tetragonal SrPbTi2O6 (space group P4/mmm), biaxially strained by +2.25% in the (001) plane / GGA-PBEsol / V/N 12.3 Å^3/atom
GeC, isolated sheet, uniaxial Δa/a0 = +0.8%, with a the shortest lattice vector / MS2 / ionization potential (IP) 4.93 eV